1. Cu₂NiO₃ (P1̄, No. 2): r2SCAN density 6.72 g/cm^3, atomisation energy per atom 4.35 eV per atom